DFT results

compound & symmetry & system & method & electron band mass [m₀] \\
\hline
Br2 Te1 & P4₂/mnm & on the lattice of TeI2 & GLLB-SC & 0.61 \\
Ga5 N6 Y1 & Cm & - & revPBE & 0.19 \\
TiWO5 & Pmc21 & - & DFT-LDA & 0.92 \\
Be3 Hg1 S2 Se2 & Pmm2 & +1% biaxial strain in the (010) plane & r2SCAN meta-GGA & 0.29 \\